First-principles data

[r2SCAN+rVV10] adsorbate-free Re(0001), etch step NF3(g) → F (on 1 Re) + NF2 (on 1 Re) (NF3 breaking its N-F bond), 1.05 nm² slab cell: Bader charge of the reacting Re atom in the activated complex = -0.01 e, Bader charge of the reacting N atom in the activated complex = 0.57 e, Bader charge of the reacting F atom in the activated complex = -0.35 e